Calculated properties

When AlTaO4 in C2/m, no. 12 is calculated with MACE-MPA-0 (machine-learned potential), the enthalpy of formation is -3.11 eV per atom. We ran DFT-PBEsol on TaMoN2 in P-3m1 and found that its enthalpy of formation is -0.89 eV per atom. We ran PET-OMAD-S (machine-learned potential) on ScAlAs2 in R-3m, no. 166 and found that its enthalpy of formation is -0.75 eV per atom. We ran MACE-MPA-0 (machine-learned potential) on KO3Cl phase II in R3m, no. 160 (remark: doubtful: it relaxed to a cell whose proportions differ from the given one's by over 8%) and found that its enthalpy of formation is -0.93 eV per atom. When KO3Cl (monoclinic, P21/m) is measured, the formation enthalpy is -0.8109 eV/atom (298 K). When Ni2CdPb in P-6m2, no. 187 is calculated with DFT-PBE, the enthalpy of formation is 0.03 eV per atom. We ran MACE-MPA-0 (machine-learned potential) on AlInO3 in R3c and found that its enthalpy of formation is -2.39 eV per atom. When a two-dimensional (2D) nanosheet of PdTa2S3TeSe2 is calculated with AM05 (remark: doubtful: it includes the strain energy of another functional's geometry), the enthalpy of formation is -0.69 eV per atom. We ran PET-MAD-S 1.6 (machine-learned potential) on In3Ga3SbAs5 in Cm, no. 8 and found that its enthalpy of formation is -0.36 eV per atom. When MoSeTe in R3m, no. 160 is calculated with PBE+rVV10L (remark: doubtful: it includes the strain energy of another functional's geometry), the enthalpy of formation is -0.44 eV per atom. We ran PBE+D3(BJ) on a two-dimensional (2D) nanosheet of WSSe in C2/m, no. 12 (1-layer-thick film) and found that its enthalpy of formation is -0.64 eV per atom. When ThGe2 in I41/amd, no. 141 is calculated with PET-MAD-S 1.6 (machine-learned potential), the enthalpy of formation is -0.55 eV per atom. We ran DFT-PBE on GaScAl2B2N6 in Cm, no. 8 and found that its enthalpy of formation is -0.90 eV per atom. When AgCuSn in I4/mmm, no. 139 is calculated with PET-OMAD-S (machine-learned potential), the enthalpy of formation is 0.02 eV per atom. When berndtite (SnS2) in P-3m1, no. 164 is calculated with PBE+D3(BJ), the enthalpy of formation is -0.56 eV per atom. In the lab, it shows a formation enthalpy of -154 kJ/mol (298 K). We ran DFT-r2SCAN on TaNb3PN3 in Pm, no. 6 and found that its enthalpy of formation is -1.05 eV per atom. When PtNiSi2 in Pmc21 is calculated with DFT-PBE (remark: doubtful: it includes the strain energy of another functional's geometry), the enthalpy of formation is -0.54 eV per atom. When α-Si3N4 in P31c is calculated with PBEsol+D3(BJ) (remark: doubtful: it includes the strain energy of another functional's geometry), the enthalpy of formation is -1.43 eV per atom. In the lab, Si3N4 (P31c) shows a formation enthalpy of -828.9 kJ/mol (α). When L11 PtCu is calculated with DFT-PBE (remark: doubtful: it includes the strain energy of another functional's geometry), the enthalpy of formation is -0.14 eV per atom. We ran r2SCAN+rVV10 on a two-dimensional (2D) nanosheet of TiMoTe4 in Pmn21, no. 31 (1-layer-thick film) (remark: doubtful: it includes the strain energy of another functional's geometry) and found that its enthalpy of formation is -0.34 eV per atom. We ran DFT-PBE on Cd3SeTe2 in P3m1 and found that its enthalpy of formation is -0.50 eV per atom. When YBi2SbS6 in Cm, no. 8 is calculated with PET-OMAD-S+D3(BJ) (machine-learned potential), the enthalpy of formation is -0.90 eV per atom. We ran PET-MAD-S 1.6 (machine-learned potential) on a two-dimensional (2D) nanosheet of Sb2Se3 in Pnma, no. 62 (1-layer-thick film) (remark: doubtful: it includes the strain energy of another functional's geometry) and found that its enthalpy of formation is -0.23 eV per atom. We ran DFT-PBE on SnPbS2 in P4/mmm, no. 123 (remark: doubtful: it includes the strain energy of another functional's geometry) and found that its enthalpy of formation is -0.47 eV per atom. We ran DFT-PBEsol on PbGeSi in Cm, no. 8 and found that its enthalpy of formation is 0.26 eV per atom. We ran DFT-r2SCAN on a two-dimensional (2D) nanosheet of Ti3SSe5 and found that its enthalpy of formation is -1.19 eV per atom. We ran r2SCAN+D3(BJ) on a sheet of Ga6TeSe5 in Cm (1 layer) and found that its enthalpy of formation is -0.57 eV per atom. When chalcopyrite CuInSe2 is calculated with PET-MAD-S 1.6 (machine-learned potential), the enthalpy of formation is -0.55 eV per atom. Experimentally, CuInSe2 (I-42d) has a formation enthalpy of -200 kJ/mol. When PbSnSe2Te in R3m, no. 160 is calculated with r2SCAN+rVV10, the enthalpy of formation is -0.38 eV per atom. When Ge6Se7S5 in P1, no. 1 is calculated with PBEsol+D3(BJ) (remark: doubtful: it includes the strain energy of another functional's geometry), the enthalpy of formation is -0.27 eV per atom. We ran PBE+D3(BJ) on Ca2Cd2SbAsI2 in Fmm2, no. 42 and found that its enthalpy of formation is -0.74 eV per atom. When Hf2Ti2AuZn in Cm is calculated with DFT-r2SCAN (remark: doubtful: it includes the strain energy of another functional's geometry), the enthalpy of formation is -0.30 eV per atom. We ran DFT-PBE on HfRu2IrO8 in P2/m, no. 10 and found that its enthalpy of formation is -1.53 eV per atom.